DFT results

With PBEsol on HSE06 geometries, we obtain for N$_\text{O}$-V$_\text{Al}$ in θ-alumina (charge +1, spin 1/2, on the Al site with 4 O at a mean 1.77 Å and the O site with 3 Al at a mean 1.83 Å, about C1 symmetry, nucleus: O with 3 Al at 1.76 to 1.89 Å, 2.48 Å from the atom with the most spin) an isotropic hyperfine parameter a for ¹⁷O of -5.26 MHz, a ¹⁷O anisotropic HFCC A$_{aniso}$ (A∥ = A$_{iso}$ + 2A_aniso) of -2.35 MHz, a nuclear quadrupole coupling constant of ¹⁷O of 2.57 MHz and a N↑ − N↓ in the atom's Voronoi cell of 0.013 electrons.
With r2SCAN on HSE06 geometries, we obtain for Al$_\text{Zr}$-H$_\text{i}$ in baddeleyite (zirconia) (charge +1, spin 1/2, about C1 symmetry, nucleus: O with 1 Al at 1.98 Å and 3 Zr at 2.22 to 2.70 Å, 2.47 Å from the atom with the most spin) (remark: a lower, rearranged state exists; in a test radical the isotropic part was over 25% off the all-electron value) an isotropic hyperfine parameter a for ¹⁷O of -26.7 MHz and a ¹⁷O anisotropic HFCC A$_{aniso}$ (A∥ = A$_{iso}$ + 2A_aniso) of -22.9 MHz.
Calculations on Ag on Hf's site in monoclinic HfO2 (space group P21/c) (charge -2, spin 1/2, about C1 symmetry, nucleus: O with 3 Hf at 2.08 to 2.20 Å and 1 Ag at 2.13 Å, 2.13 Å from the atom with the most spin) with PBEsol on HSE06 geometries yield an isotropic hyperfine parameter a for ¹⁷O of -33.2 MHz, a ¹⁷O anisotropic HFCC A$_{aniso}$ (A∥ = A$_{iso}$ + 2A_aniso) of -13.4 MHz, a nuclear quadrupole coupling constant of ¹⁷O of -1.63 MHz and a N↑ − N↓ in the atom's Voronoi cell of 0.082 electrons.